Computed values

ZrWSe4 (space group Cm) by rVV10 → theoretical E_g 0.00 eV